{"formula": "KTlBr2", "sg": "P-3m1", "case": "(11-20) surface plane, 6.8 Å film", "xc": "PET-OMat-S (machine-learned potential)", "surface energy [J/m²]": 0.16}
{"formula": "W", "sg": "Im-3m", "case": "(110) surface, 8.9 Å film", "xc": "PET-MAD-S 1.6 (machine-learned potential)", "surface energy [J/m²]": 3.53, "experimental value": "W (Im-3m): mean surface energy 2.9 J/m² (crystal-vapor)"}